Computed values

Calculations on Ti incorporated on the Sc sublattice (TiSc) in YSc2N3 (P-3m1, no. 164) (1-in-8 replacement) with LDA yield a substitution energy of 0.18 eV.
With PET-OMAD-S+D3(BJ) (machine-learned potential), we obtain for a (010) slab of sinoite (Si2N2O) (11.1 Å thick film) a surface energy of 2.40 J/m².
Calculations on In incorporated on the Zn sublattice (InZn) in ZnNi2O4 (I41/a, no. 88) (1-in-4 replacement) with r2SCAN (remark: doubtful: it includes the strain energy of another functional's geometry) yield a substitution energy of -0.30 eV.
With PBEsol, we obtain for a (100) slab of FeVSi2 (P21, no. 4) (9.1 Å thick film) (remark: doubtful) a work function of 3.78 eV.
Calculations on an ultrathin sheet of ordered Hf0.5Zr0.5STe0.5Se0.5 with HSE06 (remark: doubtful: it includes the strain energy of another functional's geometry) yield an energy of mixing from HfZrS2Se2 and HfZrS2Te2 as such sheets of 0.401 meV/atom.
Calculations on a (010) slab of ordered In0.6Ga0.4P0.6As0.4 (Imm2, no. 44) (4.0 Å thick film) with LDA yield a surface energy of 0.65 J/m².
Calculations on alpha-MoB with r2SCAN yield a density of states within about 0.4 eV of the Fermi level of 0.317 states/eV per atom.
With PBEsol, we obtain for a (100) slab of Zn2Sn2GeO8 (C2/m, no. 12) (10.4 Å thick film) an ionization potential of 7.30 eV.
With rev-vdW-DF2, we obtain for an ultrathin sheet of In6Se5S (Cm, no. 8) (2-layer slab) (remark: doubtful) an ionization potential of 5.93 eV.
Calculations on the (001) surface of GeSi3O8 (Immm) (9.1 Å film) with PBE+D3(BJ) yield an ionization potential of 7.46 eV.
Calculations on a (010) slab of CoCuAl2 (Pmc21, no. 26) (10.2 Å thick film) with vdW-DF-C09 (remark: doubtful: it includes the strain energy of another functional's geometry) yield a surface energy of 2.18 J/m².
Calculations on a (001) slab of diamond-cubic Ge (H-terminated 8.6 Å slab) with PBE yield an ionization potential of 4.83 eV.
With LDA, we obtain for a (11-20) slab of ordered Ge0.75Si0.25 (R3m, no. 160) (H-terminated 7.9 Å slab) (remark: doubtful: it includes the strain energy of another functional's geometry) a surface energy relative to the bulk and H2 molecules of 0.234 J/m².
With r2SCAN, we obtain for the (110) surface of TiAu4 (I4/m) (9.1 Å film) a density of states within about 0.2 eV of the Fermi level of 0.699 states/eV per atom.
With LDA, we obtain for a (110) slab of LiH (Fm-3m, no. 225) (14.1 Å thick film) (remark: doubtful: it includes the strain energy of another functional's geometry) a surface energy of 0.88 J/m².
Calculations on In3Al2GaSb6 (C2, no. 5) with PET-OMAD-S (machine-learned potential) yield a volume of 31.7 Å³ per atom.